Within DFT (r2SCAN), C3 Si3 Ti4 W2 in C2/c, #15 is found to have a Fermi-level density of states of 0.47 per eV per atom.

Within DFT (r2SCAN), Ca1 K1 P1 Se4 in P2_1/m, #11 is found to have a r2SCAN band gap without spin-orbit coupling of 1.91 eV.

Within DFT (r2SCAN), Al1 Pt4 Y2 Zn3 in P-4m2, #115 is found to have an Y 4d electron count per atom (filled states) of 2.0, an Y 4d-band center vs. E_F (occupied states) of -2.90 eV, a Pt 5d electron count per atom (filled states) of 9.2, a Pt 5d-band center vs. E_F (occupied states) of -3.58 eV, a Zn 3d electron count per atom (filled states) of 9.9 and a Zn 3d-band center vs. E_F (occupied states) of -7.44 eV.

Within DFT (r2SCAN), Cr1 Ni2 Rh5 in I4/mmm, #139 is found to have a bulk modulus B of 232 GPa.

Within hybrid DFT (HSE06), MnHfF6 in C2/m is found to have a theoretical smallest direct band-gap energy E_g,dir of 6.30 eV and a theoretical E_gap with SO coupling of 5.87 eV.

Within hybrid DFT (HSE06), Cs2LiCeBr6 elpasolite is found to have a theoretical E_g of 4.80 eV.

Within r²SCAN+rVV10, Ca5SnSe6 in C2/m is found to have a distance to the convex hull of 26 meV/atom, a cohesive energy per atom of 4.56 eV per atom, a volumetric mass density of 4.20 g/cm³ and a heat of formation with spin-orbit effects included of -1.997 eV per atom.

YNi2Cu4 in I4/mmm was studied in DFT (r2SCAN), where its Drude plasma frequency equals 4.17 eV, its rms band velocity at the Fermi level equals 4.54 ×10⁵ m/s, its λ × ρ_0 equals 13.3 ×10⁻¹⁶ Ω m², its ω_p,min equals 3.18 eV, its max. plasma freq. equals 4.59 eV and its figure of merit ρλ along the optimal transport axis equals 11.0 ×10⁻¹⁶ Ω m².

F4 Ra1 in R-3m, #166 was studied in r²SCAN shifted to the HSE06 gap, where its long-wavelength limit of the optical refractive index n_∞ equals 2.19, its high-frequency dielectric constant ε_∞ equals 4.78, its optical birefringence (λ → ∞) equals 1.603, its photon energy hν at the 1 per micron onset of direct absorption equals 3.00 eV, its theoretical onset–gap separation (E_onset − E_gap) equals 0.02 eV and its photon energy hν at the 10 per micron onset of direct absorption equals 3.00 eV.

Within DFT (r2SCAN), HfZrNiAs in P21/m is found to have an ε_2 at 3 eV excluding the intraband (Drude) term of 13 and an ε_2 at 5 eV excluding the intraband (Drude) term of 12.

K2NpO2Br4 in C2/m was studied in r²SCAN+U, where its formation enthalpy equals -2.07 eV per atom.

Ru1 Tc1 in P-6m2, #187 was studied in DFT (r2SCAN), where its bare Drude plasma energy equals 8.10 eV, its lowest principal unscreened plasma frequency equals 7.89 eV, its lowest plasmon excitation energy equals 11.07 eV, its solar absorptance at zero transmittance equals 30 %, its daylight transmission at 10 nm thickness equals 7 % and its energy width ΔE of the hyperbolic window equals 0.00 eV.

Within DFT (r2SCAN), B2 O6 Sr1 Th1 in R-3, #148 is found to have a Th 6d electron count per atom (filled states) of 1.3, a band center ε_6d − E_VBM of occupied Th states of -3.27 eV, a Th 5f electron count per atom (filled states) of 0.6, a band center ε_5f − E_VBM of occupied Th states of -1.91 eV, a B 2p electron count per atom (filled states) of 1.0 and a band center ε_2p − E_VBM of occupied B states of -4.02 eV.

Ba3 Bi1 O6 Sr1 in R-3, #148 was studied in r²SCAN shifted to the HSE06 gap, where its theoretical onset–gap separation (E_onset − E_gap) equals 0.33 eV, its photon energy hν at the 10 per micron onset of direct absorption equals 3.60 eV, its α at 589 nm (direct transitions only) equals 0.00 per μm and its ideal solar cell efficiency for a 0.5 μm thick absorber with direct absorption only equals 6.4 %.

Within DFT (r2SCAN), Cu3HfS4 in Amm2 is found to have a real part of the dielectric function at 633 nm of 9.5 and an imaginary part of the dielectric function at 633 nm of 2.6.

niahite (NH4MnPO4·H2O) was studied in r²SCAN+U+rVV10, where its net magnetic moment μ equals 0.00 Bohr magnetons per atom.

ordered Hf0.5Zr1.5Sn in P-4m2, #115 was studied in DFT (r2SCAN) (remark: metallic, and in good metals electrons carry most of the heat), where its bulk/shear modulus ratio equals 2.84, its longitudinal sound velocity v_L equals 4.35 km s⁻¹, its sound velocity v_T (shear mode) equals 2.13 km s⁻¹, its Debye-averaged speed of sound equals 2.39 km s⁻¹, its T_Debye equals 251 K and its minimum lattice thermal conductivity equals 0.59 W/m·K.

As3 Ca1 Pd4 in P4/mmm, #123 was studied in DFT (r2SCAN), where its real part of the dielectric function at 633 nm equals 0.23 and its imaginary part of the dielectric function at 633 nm equals 11.

Cr1 Si6 Ta2 in C222, #21 was studied in DFT (r2SCAN), where its PDOS(E_F) of tantalum 5d orbitals per eV per atom of Ta equals 0.27, its PDOS(E_F) of chromium 3d orbitals per eV per atom of Cr equals 0.42 and its PDOS(E_F) of silicon 3p orbitals per eV per atom of Si equals 0.044.

Within r²SCAN+U+rVV10, SrMn5Cl12 in C2/m is found to have a magnetisation μ_0M of 0.13 T.

TiTa4Mo in C2/m was studied in DFT (r2SCAN), where its principal component of the electric field gradient at the titanium site equals 0.47 ×10²¹ V/m², its EFG asymmetry parameter η at the Ti site equals 0.51, its magnitude of C_Q(Ti) equals 2.84 MHz, its highest Ti NQR frequency equals 0.591 MHz, its principal component of the electric field gradient at the molybdenum site equals 3.94 ×10²¹ V/m² and its EFG asymmetry parameter η at the Mo site equals 0.12.

Within DFT (r2SCAN), YAuZn3 in Cmcm is found to have a N(E_F) with SOC of 0.43 per eV per atom.

KAgHfF6 in P312 was studied in DFT (r2SCAN), where its K 3p electron count per atom (filled states) equals 6.0, its band center ε_3p − E_VBM of occupied K states equals -11.19 eV, its Ag 4d electron count per atom (filled states) equals 10, its band center ε_4d − E_VBM of occupied Ag states equals -0.50 eV, its Hf 5d electron count per atom (filled states) equals 1.4 and its band center ε_5d − E_VBM of occupied Hf states equals -4.65 eV.

Within DFT (r2SCAN), P1 Se3 Ti3 in I4_132, #214 is found to have a real part of the dielectric function at 633 nm of 0.45 and an imaginary part of the dielectric function at 633 nm of 12.